Computed values

GaN (gallium nitride), calcium-manganese pair (Ca_Ga–Mn_Ga), charge +1, spin 1, about Cs symmetry, nucleus: Mn with 4 N at 1.73 to 1.83 Å, part of the defect and with the most spin | HSE06 (remark: transition-metal guests' couplings missed their lab check; the orbital term is left out, and may be large) | ⁵⁵Mn Fermi contact parameter -71.0 MHz | axial hyperfine constant b(⁵⁵Mn) (A∥ = A_iso + 2b) 14.9 MHz